With r²SCAN, we obtain for Cu₂Lu [No. 74] (remark: not checked against measurements) a share of the projected density of states at the Fermi level (Lu s orbitals) of 7 %, a share of the projected density of states at the Fermi level (Lu p orbitals) of 4 %, a share of the projected density of states at the Fermi level (Lu d orbitals) of 54 %, a share of the projected density of states at the Fermi level (Cu s orbitals) of 7 %, a share of the projected density of states at the Fermi level (Cu p orbitals) of 17 % and a share of the projected density of states at the Fermi level (Cu d orbitals) of 11 %.